Computed values

When Ni2PaTeO8 [No. 65] is calculated with hybrid DFT (HSE06), the calculated energy gap is 0.0 eV.

When Rb2KCeF6 [No. 14] is calculated with hybrid DFT (HSE06), the calculated energy gap is 3.9 eV.

We ran r2SCAN+rVV10 on C16H18O8Zn [C2] and found that its calculated energy gap is 4.0 eV.

When U2W3Si4 [No. 14] is calculated with DFT (r2SCAN), the calculated energy gap is 0.0 eV.

We ran DFT (r2SCAN) on TiV3 [No. 63] and found that its calculated energy gap is 0.0 eV.

When YFeF6 [No. 12] is calculated with hybrid DFT (HSE06), the calculated energy gap is 5.3 eV.

When CuTi3V2(PO4)6 [No. 1] is calculated with r2SCAN+U, the calculated energy gap is 0.5 eV.

When CaPdScO4 [No. 15] is calculated with hybrid DFT (HSE06), the calculated energy gap is 2.0 eV.

When Mg3Rh4Ge [No. 166] is calculated with DFT (r2SCAN), the calculated energy gap is 0.0 eV.

When La3Mg7In4 [No. 12] is calculated with DFT (r2SCAN), the calculated energy gap is 0.0 eV.

When Na3Ba3Bi2As [P-62m] is calculated with hybrid DFT (HSE06), the calculated energy gap is 0.9 eV.

When Y2ScIn2 [P4/mbm] is calculated with DFT (r2SCAN), the calculated energy gap is 0.0 eV.

We ran DFT (r2SCAN) on HgCd(SeCN)4 [I-4] and found that its calculated energy gap is 2.6 eV.

We ran hybrid DFT (HSE06) on SrReO4Cl [No. 12] and found that its calculated energy gap is 3.5 eV.

When Cs3Na2I3Br2 [No. 139] is calculated with hybrid DFT (HSE06), the calculated energy gap is 4.7 eV.

We ran hybrid DFT (HSE06) on AcCdIO6 [P312] and found that its calculated energy gap is 3.9 eV.

When Ra2ZnIrO6 [Fm-3m] is calculated with hybrid DFT (HSE06), the calculated energy gap is 1.8 eV.

When Tl3Pm2AcTe6 [C2/m] is calculated with hybrid DFT (HSE06) (remark: 4f levels left out), the calculated energy gap is 1.2 eV.

We ran DFT (r2SCAN) on SrCu2Si [R-3m] and found that its calculated energy gap is 0.0 eV.

We ran hybrid DFT (HSE06) on CuZn11Mo12O48 [P1] and found that its calculated energy gap is 4.0 eV.

When V9O22 [P21] is calculated with hybrid DFT (HSE06), the calculated energy gap is 1.9 eV.

When ZrRu4Sn3 [No. 139] is calculated with DFT (r2SCAN), the calculated energy gap is 0.0 eV.

We ran DFT (r2SCAN) on BaSr6Ca6 [P6/mmm] and found that its calculated energy gap is 0.0 eV.

When SrYIrO6 [P-31c] is calculated with hybrid DFT (HSE06), the calculated energy gap is 0.5 eV.